Calculated properties

formula	space group	case	functional	remark	result
Ga2AlBAs4	Pm	at 6 GPa	GLLB-SC	-	calculated minimum vertical band gap 1.091 eV
Cu3 Ni3 Sn2	R-3m	-	DFT (PBEsol)	doubtful: it includes the strain energy of another functional's geometry	E_f -0.08 eV atom⁻¹
C1 Hf1 N2 Nb2	P3m1	-	DFT (LDA)	-	atomic volume 10.8 Å³/atom
TaMoC2	R-3m	-	RPBE	-	atomic volume 11.0 Å³/atom
ordered Ga0.5Al0.5P	Cm	-	DFT (PBEsol)	doubtful	electron effective mass 0.34 mₑ
ordered HfGe0.5Si0.5O4	I-4	(001) plane strained biaxially by -0.8%	DFT (PBEsol)	-	atomic volume 9.8 Å³/atom
Y2AlN3	P-3m1	-	PET-OMat-S (machine-learned potential)	-	atomic volume 12.6 Å³/atom
Mo1 Re1 S6 W1	-	2D form, uniaxial ΔL/L_0 = +2.4% along the in-plane direction orthogonal to a shortest lattice vector	DFT (r2SCAN)	-	transverse in-plane strain ε_trans -0.695 %